Computed values

HSE06 gives the (110) surface plane of Y2PdGa [P4/mmm, #123] (7.4 Å film) (remark: doubtful: it includes the strain energy of another functional's geometry) an E_surf of 1.1 J/m².

HSE06 gives Pd_Pt (11-fold site) in Pt5SnP [P4/mmm, #123] (1 in 20) an electronic DOS in a window of about ±0.4 eV centered on the Fermi energy of 0.276 states/eV per atom.

B3LYP predicts that Mg_Ta in trirutile-type nickel tantalate (1 in 8) has a computed largest energy gap near the Fermi level of 1.900 eV, a computed ε(lowest unoccupied) − ε(highest occupied) of 1.900 eV, a net spin magnetisation per cell of 5 μ_B and a largest on-site spin moment of 1.714 μ_B.

r2SCAN+rVV10 predicts that NiC2N2SeS [Cm] has a bulk modulus B0 of 28 GPa.

SevenNet-l3i5 (machine-learned potential) gives Li2CaAg2P2 [R-3m, #166] a volume of 18 A^3/atom.

AM05 predicts that LuLi5 [C2/m, #12] has an electronic DOS in a window of about ±0.4 eV centered on the Fermi energy of 0.665 states/eV per atom.

HSE06+D3(BJ) predicts that Ga_V (site 2 of 2) in TaV2SnS8 [P2/m, #10] (1 in 4) (remark: doubtful: it includes the strain energy of another functional's geometry) has a substitution energy of 2.3 eV.

r2SCAN gives GaAl3BAs5 [Imm2, #44] a volume of 21 A^3/atom.

HISS predicts that a neutral Ir interstitial in IrGe4 [C2/c] (30-atom cell) (remark: doubtful: the cells may differ in a second way, such as a distortion that only some of them made, so their differences needn't come from the stated change) has an electronic DOS in a window of about ±0.4 eV centered on the Fermi energy of 0.145 states/eV per atom.

PBEsol gives the (100) surface plane of Mg2Pd2In3 [C2/m, #12] (13.7 Å film) a workfunction of 4.1 eV.

HSE06 predicts that the (001) surface plane of calcium nitride fluoride [Fd-3m, #227] (7.4 Å film) has a mean NN distance of 2.382 angstrom, a film thickness (nucleus to nucleus) of 5.046 angstrom and a separation of the closest pair of atoms of 2.315 angstrom.

optB88-vdW predicts that Si_C (site 1 of 2) in carbon [R-3m, #166] (1 in 64) (remark: doubtful) has a computed ε(lowest unoccupied) − ε(highest occupied) of 0.054 eV.